Calculated properties

* ThH2Po in Pmmn: r²SCAN theoretical smallest direct gap including spin–orbit coupling (SOC) 0.41 eV